With r²SCAN+rVV10, we obtain for wurtzite Al0.67Sc0.33N with Zn on 4.17% of the cation sites and Ti on 4.17% of the cation sites (stress-free, one quasi-random Al28Sc16Ti2Zn2N48 cell) a longitudinal sound speed along c at open circuit of 8.44 km/s. With HSE06 on r²SCAN geometries, we obtain for Mo interstitial in a-HfSiO₄ (defect charge +4, E_F at mid-gap, mean over cells (lowest-energy site in each)) (remark: not checked against measurements; a learned potential made the glass) a solution energy (against a free Mo atom) of -2.47 eV.